Simulation summary

[PW91] CoZnO2 (P3m1), -3% biaxial strain in the (0001) plane (remark: not the ground state; doubtful: the average over energy may be far from the value at the Fermi level itself, and can even change the other way): density of states within about 0.2 eV of the Fermi level = 0.371 states/eV per atom
[DFT-LDA] WAl2B2 (Imm2), on the lattice of CrAl2B2 (remark: doubtful): density of states within about 0.2 eV of the Fermi level = 0.089 states/eV per atom
[DFT (PBEsol)] B2 NiMn, +1.5% shear strain between [001] and [110]: density of states within about 0.2 eV of the Fermi level = 0.764 states/eV per atom, spin polarisation near the Fermi level = -65.89 %, largest spin moment on one atom = 3.332 μB, energy relative to the unstrained cell = 0.977 meV/atom, shear stress = 1.774 GPa
[RPBE+U] Sr2TiNbO6 (Fm-3m): density of states within about 0.2 eV of the Fermi level = 0.210 states/eV per atom